Computed values

Compound; Functional; Remark; Result
doubly H-occupied O vacancy in amorphous gallium zinc oxide (Ga/Zn = 5/1); HSE06 (relaxed in HSE06); "a learned potential made the glass; not checked against measurements"; "std. dev. of ΔEr per H over sites, vacancy filled from H₂ gas, charge 0 when empty and 0 when filled, Fermi level at the conduction band minimum 0.30 eV; std. dev. of ΔEr per H over sites, vacancy filled from H₂ gas, charge +2 when empty and 0 when filled, Fermi level at the conduction band minimum 0.31 eV"
an O vacancy holding one H in amorphous In-Ga-Zn oxide (In:Ga:Zn = 1:3:2); HSE06; "a learned potential made the glass; not checked against measurements"; "std. dev. of ΔEr per H over sites, vacancy filled from H₂ gas, charge 0 when empty and +1 when filled, Fermi level at the conduction band minimum 0.50 eV; std. dev. of ΔEr per H over sites, vacancy filled from H₂ gas, charge +2 when empty and +1 when filled, Fermi level at the conduction band minimum 0.59 eV"
hydrogen-occupied oxygen vacancy (one H) in a-In-Ga-Zn-O, metal atomic ratio In:Ga:Zn = 3:2:1; DD-PBE0; "a learned potential made the glass; not checked against measurements"; "std. dev. of ΔEr per H over sites, vacancy filled from H₂ gas, charge 0 when empty and +1 when filled, Fermi level at the conduction band minimum 0.37 eV; std. dev. of ΔEr per H over sites, vacancy filled from H₂ gas, charge +2 when empty and +1 when filled, Fermi level at the conduction band minimum 0.32 eV"
O vacancy with two H inside, in amorphous InGaZnO (cation ratio In:Ga:Zn = 1:3:6); r2SCAN; "a learned potential made the glass; not checked against measurements"; "std. dev. of ΔEr per H over sites, vacancy filled from H₂ gas, charge 0 when empty and 0 when filled, Fermi level at the conduction band minimum 0.23 eV; std. dev. of ΔEr per H over sites, vacancy filled from H₂ gas, charge +2 when empty and 0 when filled, Fermi level at the conduction band minimum 0.26 eV"
doubly H-occupied O vacancy in amorphous indium zinc oxide (In/Zn = 5/1); HSE06 (relaxed in HSE06); "a learned potential made the glass; not checked against measurements"; "std. dev. of ΔEr per H over sites, vacancy filled from H₂ gas, charge +2 when empty and 0 when filled, Fermi level at the conduction band minimum 0.25 eV; std. dev. of ΔEr per H over sites, vacancy filled from H₂ gas, charge 0 when empty and 0 when filled, Fermi level at the conduction band minimum 0.54 eV"
an O vacancy holding one H in amorphous InGaZnO4 of low density (4.75 g/cm³); DD-PBE0; "a learned potential made the glass; not checked against measurements"; "std. dev. of ΔEr per H over sites, vacancy filled from H₂ gas, charge 0 when empty and +1 when filled, Fermi level at the conduction band minimum 0.50 eV; std. dev. of ΔEr per H over sites, vacancy filled from H₂ gas, charge +2 when empty and +1 when filled, Fermi level at the conduction band minimum 0.48 eV"
an O vacancy holding two H in amorphous In-Zn oxide (In:Zn = 2:1); DD-PBE0; "a learned potential made the glass; not checked against measurements"; "std. dev. of ΔEr per H over sites, vacancy filled from H₂ gas, charge 0 when empty and 0 when filled, Fermi level at the conduction band minimum 0.18 eV; std. dev. of ΔEr per H over sites, vacancy filled from H₂ gas, charge +2 when empty and 0 when filled, Fermi level at the conduction band minimum 0.54 eV"
O vacancy with two H inside, in amorphous InGaZnO (cation ratio In:Ga:Zn = 4:2:3); r2SCAN; "a learned potential made the glass; not checked against measurements"; "std. dev. of ΔEr per H over sites, vacancy filled from H₂ gas, charge 0 when empty and 0 when filled, Fermi level at the conduction band minimum 0.08 eV; std. dev. of ΔEr per H over sites, vacancy filled from H₂ gas, charge +2 when empty and 0 when filled, Fermi level at the conduction band minimum 0.15 eV"
an O vacancy holding one H in amorphous In-Zn oxide (In:Zn = 1:2); HSE06 (relaxed in HSE06); "a learned potential made the glass; not checked against measurements"; "std. dev. of ΔEr per H over sites, vacancy filled from H₂ gas, charge 0 when empty and +1 when filled, Fermi level at the conduction band minimum 0.35 eV; std. dev. of ΔEr per H over sites, vacancy filled from H₂ gas, charge +2 when empty and +1 when filled, Fermi level at the conduction band minimum 0.42 eV"
an O vacancy holding one H in amorphous In-Ga-Zn oxide (In:Ga:Zn = 2:1:2); HSE06; "a learned potential made the glass; not checked against measurements"; "std. dev. of ΔEr per H over sites, vacancy filled from H₂ gas, charge 0 when empty and +1 when filled, Fermi level at the conduction band minimum 0.25 eV; std. dev. of ΔEr per H over sites, vacancy filled from H₂ gas, charge +2 when empty and +1 when filled, Fermi level at the conduction band minimum 0.54 eV"
an O vacancy holding one H in amorphous In-Ga-Zn oxide (In:Ga:Zn = 2:1:1); r2SCAN; "a learned potential made the glass; not checked against measurements"; "std. dev. of ΔEr per H over sites, vacancy filled from H₂ gas, charge 0 when empty and +1 when filled, Fermi level at the conduction band minimum 0.29 eV; std. dev. of ΔEr per H over sites, vacancy filled from H₂ gas, charge +2 when empty and +1 when filled, Fermi level at the conduction band minimum 0.38 eV"
O vacancy with two H inside, in amorphous InGaZnO (cation ratio In:Ga:Zn = 10:1:1); HISS; "a learned potential made the glass; not checked against measurements"; "std. dev. of ΔEr per H over sites, vacancy filled from H₂ gas, charge 0 when empty and 0 when filled, Fermi level at the conduction band minimum 0.29 eV; std. dev. of ΔEr per H over sites, vacancy filled from H₂ gas, charge +2 when empty and 0 when filled, Fermi level at the conduction band minimum 0.35 eV"
doubly H-occupied O vacancy in amorphous indium gallium oxide (In/Ga = 3/1); DD-PBE0; "a learned potential made the glass; not checked against measurements"; "std. dev. of ΔEr per H over sites, vacancy filled from H₂ gas, charge 0 when empty and 0 when filled, Fermi level at the conduction band minimum 0.09 eV; std. dev. of ΔEr per H over sites, vacancy filled from H₂ gas, charge +2 when empty and 0 when filled, Fermi level at the conduction band minimum 0.33 eV"
an O vacancy holding one H in amorphous Ga-Zn oxide (Ga:Zn = 1:1); HSE06; "a learned potential made the glass; not checked against measurements"; "std. dev. of ΔEr per H over sites, vacancy filled from H₂ gas, charge 0 when empty and +1 when filled, Fermi level at the conduction band minimum 0.28 eV; std. dev. of ΔEr per H over sites, vacancy filled from H₂ gas, charge +2 when empty and +1 when filled, Fermi level at the conduction band minimum 0.56 eV"
hydrogen-occupied oxygen vacancy (one H) in a-In-Ga-Zn-O, metal atomic ratio In:Ga:Zn = 1:2:1; DD-PBE0; "a learned potential made the glass; not checked against measurements"; "std. dev. of ΔEr per H over sites, vacancy filled from H₂ gas, charge 0 when empty and +1 when filled, Fermi level at the conduction band minimum 0.34 eV; std. dev. of ΔEr per H over sites, vacancy filled from H₂ gas, charge +2 when empty and +1 when filled, Fermi level at the conduction band minimum 0.53 eV"
single H substituting for one O in amorphous In–Zn oxide of composition In:Zn = 1:3; r2SCAN; "a learned potential made the glass; not checked against measurements"; "std. dev. of ΔEr per H over sites, vacancy filled from H₂ gas, charge 0 when empty and +1 when filled, Fermi level at the conduction band minimum 0.28 eV; std. dev. of ΔEr per H over sites, vacancy filled from H₂ gas, charge +2 when empty and +1 when filled, Fermi level at the conduction band minimum 0.38 eV"
doubly H-occupied O vacancy in amorphous indium gallium oxide (In/Ga = 1/2); HSE06; "a learned potential made the glass; not checked against measurements"; "std. dev. of ΔEr per H over sites, vacancy filled from H₂ gas, charge 0 when empty and 0 when filled, Fermi level at the conduction band minimum 0.14 eV; std. dev. of ΔEr per H over sites, vacancy filled from H₂ gas, charge +2 when empty and 0 when filled, Fermi level at the conduction band minimum 0.50 eV"
hydrogen-occupied oxygen vacancy (one H) in a-In-Ga-Zn-O, metal atomic ratio In:Ga:Zn = 1:4:1; DD-PBE0; "a learned potential made the glass; not checked against measurements"; "std. dev. of ΔEr per H over sites, vacancy filled from H₂ gas, charge 0 when empty and +1 when filled, Fermi level at the conduction band minimum 0.40 eV; std. dev. of ΔEr per H over sites, vacancy filled from H₂ gas, charge +2 when empty and +1 when filled, Fermi level at the conduction band minimum 0.42 eV"
O vacancy with two H inside, in amorphous InGaZnO (cation ratio In:Ga:Zn = 2:1:3); HSE06 (relaxed in HSE06); "a learned potential made the glass; not checked against measurements"; "std. dev. of ΔEr per H over sites, vacancy filled from H₂ gas, charge 0 when empty and 0 when filled, Fermi level at the conduction band minimum 0.36 eV; std. dev. of ΔEr per H over sites, vacancy filled from H₂ gas, charge +2 when empty and 0 when filled, Fermi level at the conduction band minimum 0.24 eV"
an O vacancy holding two H in amorphous In-Ga-Zn oxide (In:Ga:Zn = 3:1:2); DD-PBE0; "a learned potential made the glass; not checked against measurements"; "std. dev. of ΔEr per H over sites, vacancy filled from H₂ gas, charge 0 when empty and 0 when filled, Fermi level at the conduction band minimum 0.26 eV; std. dev. of ΔEr per H over sites, vacancy filled from H₂ gas, charge +2 when empty and 0 when filled, Fermi level at the conduction band minimum 0.24 eV"
an O vacancy holding two H in amorphous Ga-Zn oxide (Ga:Zn = 1:5); r2SCAN; "a learned potential made the glass; not checked against measurements"; "std. dev. of ΔEr per H over sites, vacancy filled from H₂ gas, charge 0 when empty and 0 when filled, Fermi level at the conduction band minimum 0.27 eV; std. dev. of ΔEr per H over sites, vacancy filled from H₂ gas, charge +2 when empty and 0 when filled, Fermi level at the conduction band minimum 0.36 eV"